Calculated properties

| formula | space group | theory | shear modulus μ [GPa] | E [GPa] |
|---|---|---|---|---|
| Co3Al3Si4 | Im-3m | r²SCAN | 62 | 166 |
| Ba16Ga8TaNb7O48 | P3m1 | r²SCAN | 80 | 204 |
| HgZn2SbI3 | Pmm2 | r²SCAN+rVV10 | 9 | 24 |
| Mg4HfS6 | C2/m | r²SCAN | 46 | 113 |
| BaSn5S6 | Pmn21 | r²SCAN+rVV10 | 19 | 47 |
| NaBaBr3 | Cmcm | r²SCAN | 11 | 28 |
| CaPtSn2O6 | Cmmm | r²SCAN | 76 | 200 |
| Mn2Pd5Sn | Pbam | r²SCAN | 57 | 151 |